## 5-layer stack of MoS2 in AbA CaC AbA BcB CbC stacking, sites lettered from the bottom, anions in capitals
rev-vdW-DF2 results
remark: not checked against measurements
calculated electronic band gap: 0.9 eV